First-principles data

monoclinic NiCo2O6 (space group C2/m) was studied in hybrid DFT (HSE06), where its theoretical band gap equals 2.27 eV.
Within r2SCAN+U+rVV10, orthorhombic Na5FeCl8 (space group Cmmm) is found to have an energy separation to the next valence band of the same spin of 0.09 eV.
orthorhombic Sc2Cu (space group Pnma) was studied in DFT (r2SCAN), where its nearest-neighbour Sc–Cu distance equals 2.59 Å.
spinel cadmium manganite was studied in r2SCAN+U, where its average Bader charge of Cd equals 1.29 e, its average Bader charge of Mn equals 1.81 e and its average Bader charge of O equals -1.23 e.
tetragonal ZrRhPt6 (space group P4/mmm) was studied in DFT (r2SCAN), where its abs(m_spin) on Rh (SOC) equals 0.90 μ_B, its abs(m_spin) on Pt (SOC) equals 0.17 μ_B and its total spin moment (SOC included) equals 1.84 μB per formula unit.
Within r2SCAN+U, Fr2RbVF6 (space group R-3m) is found to have an absolute difference between majority- and minority-spin VBM energies of 3.54 eV and an opposite-spin conduction band edge above the CBM of 1.22 eV.
CaIn2Ge (space group P4/mmm) was studied in hybrid DFT (HSE06), where its theoretical band gap equals 0.00 eV.
cubic NbV2 (space group Fd-3m) was studied in DFT (r2SCAN), where its E_form equals -0.05 eV/atom.
triclinic C19H14FeNO3Re (space group P-1) was studied in r2SCAN+rVV10, where its V_zz at the N nucleus equals -9.64 ×10²¹ V/m², its electric field gradient asymmetry η at the nitrogen nucleus equals 0.29, its modulus of the nitrogen nuclear quadrupole coupling e²Qq/h equals 4.77 MHz, its highest N NQR frequency equals 3.92 MHz, its V_zz at the Re nucleus equals 10.5 ×10²¹ V/m² and its electric field gradient asymmetry η at the rhenium nucleus equals 0.35.
Within DFT (r2SCAN), orthorhombic CoPt5 (space group Amm2) is found to have a C11 of 299 GPa, a C12 of 176 GPa, a C13 of 123 GPa, a C22 of 447 GPa, a C23 of 170 GPa and a C33 of 381 GPa.
triclinic Ni2Ti3V(PO4)6 (space group P1) was studied in r2SCAN+U, where its electron mass 9° off the [111] direction equals 22 mₑ.
Hf3Zr3NbN8 (space group R-3m) was studied in DFT (r2SCAN), where its E_form equals -1.78 eV/atom.
orthorhombic Rb8Sb2Se (space group Immm) was studied in r2SCAN+rVV10, where its E_form equals -0.71 eV/atom.
Mg5In6Ga (space group Immm) was studied in DFT (r2SCAN), where its C11 equals 73.4 GPa, its C12 equals 35.2 GPa, its C13 equals 32.1 GPa, its C22 equals 75.0 GPa, its C23 equals 35.0 GPa and its C33 equals 76.4 GPa.
Within DFT (r2SCAN), Ba6Ag5 (space group Immm) is found to have a R at λ = 450 nm of 45 %, a R at λ = 550 nm of 28 %, a R at λ = 633 nm of 23 % and a R at λ = 650 nm of 30 %.
Within r2SCAN+rVV10, trigonal LiSrScBr6 (space group P-31c) is found to have a V_zz at the Li nucleus of 0.00 ×10²¹ V/m², a V_zz at the Sr nucleus of -0.55 ×10²¹ V/m², an electric field gradient asymmetry η at the strontium nucleus of 0.00, a modulus of the strontium nuclear quadrupole coupling e²Qq/h of 4.07 MHz, a highest Sr NQR frequency of 0.678 MHz and a V_zz at the Sc nucleus of -0.084 ×10²¹ V/m².
Within DFT (r2SCAN), tetragonal RbCo2As2 (space group I4/mmm) is found to have an As 4p electron count per atom (filled states) of 3.8 and a mean energy of the filled arsenic 4p states measured from the Fermi level of -3.94 eV.
tetragonal CaNiRuAs2 (space group I-4m2) was studied in DFT (r2SCAN), where its mean Bader basin volume V_Bader of Ca equals 14.0 Å3, its mean Bader basin volume V_Bader of Ni equals 12.9 Å3, its mean Bader basin volume V_Bader of Ru equals 18.1 Å3 and its mean Bader basin volume V_Bader of As equals 22.2 Å3.
Ca2La8Cr5Ti5O30 (space group P-1) was studied in r2SCAN+U, where its mean Bader basin volume V_Bader of Ca equals 11.9 Å3, its mean Bader basin volume V_Bader of La equals 17.4 Å3, its mean Bader basin volume V_Bader of Cr equals 7.3 Å3, its mean Bader basin volume V_Bader of Ti equals 7.2 Å3 and its mean Bader basin volume V_Bader of O equals 12.0 Å3.
Within r2SCAN+rVV10 shifted to the HSE06 gap, orthorhombic Fr2Ni3S4 (space group Fmmm) is found to have a long-wavelength refractive index of 2.39, an ε_∞ of 5.69, a refractive index at 589 nm of 2.58, a double refraction at long wavelengths of 0.187, a birefringence Δn at 589 nm of 0.223 and a direct absorption onset at α = 1 μm⁻¹ of 2.81 eV.
Pd2PtSn4 (space group C2/m) was studied in DFT (r2SCAN), where its nearest-neighbour Pd–Sn distance equals 2.69 Å and its nearest-neighbour Pt–Sn distance equals 2.71 Å.
Rb2CdI2Cl2 (space group I4/mmm) was studied in r2SCAN+rVV10, where its electron effective mass equals 0.48 mₑ.
rhombohedral Ra2AmSbO6 (space group R-3m) was studied in DFT (r2SCAN), where its absolute difference between majority- and minority-spin VBM energies equals 2.35 eV and its opposite-spin conduction band edge above the CBM equals 1.72 eV.
Within DFT (r2SCAN), Ni3RhGa4 (space group R3) (remark: metallic, and in good metals electrons carry most of the heat) is found to have a K/μ of 3.08, a longitudinal wave speed c_L of 5.17 km/s, a transverse elastic wave velocity v_t of 2.46 km/s, a mean sound speed of 2.77 km/s, a Debye characteristic temperature of 353 K and a minimum lattice thermal conductivity of 1.0 W/mK.